* initially clean RuAl(110) after adsorption of 16.0 N atoms per nm², simulation cell with a 1.00 nm² cross-section parallel to the surface: RPBE//r2SCAN+rVV10 (remark: a rebuilt layer, which a real surface needn't reach; r2SCAN+rVV10 missed its lab check on level shifts; r2SCAN+rVV10's magnetism here may be an artefact) electron work function 3.40 eV, work function change relative to the unmodified surface -1.18 eV
* the aqueous equilibrium [Ge(OH)5]⁻ + C6H6O2 ⇌ [Ge(C6H4O2)(OH)3]⁻ + 2 H2O, ligand, in any protonation state: catecholate: LC-ωPBE-D3(BJ)/SMD//B3LYP-D4 with no outer waters (remark: not checked against measurements, and ωB97M-V/SMD's mean absolute error on binding constants is 8.1 log units) log_10 K (25 °C) 9.2
* O vacancy in the vicinity of the a-InGaZnO4/a-Al2O3 interface, in the amorphous Al2O3, 5.1 Å away from interface 2: HSE06 (remark: one site in one model; shallow levels aren't counted; includes a wider rearrangement of the stack; a lower structure may be missing) only stable charge state within the gap of amorphous InGaZnO4 2 e
* the reaction NH* → H* + N* on Si-terminated MnP-type RhSi(011) (axes b < a < c): rev-vdW-DF2 TS N···H distance (bond cleavage) 1.70 Å, modulus of the imaginary harmonic frequency of the transition structure on a rigid slab 986 1/cm, net adsorbate charge at the transition state from Bader analysis -1.21 e, ΔZPE‡ (forward) -0.16 eV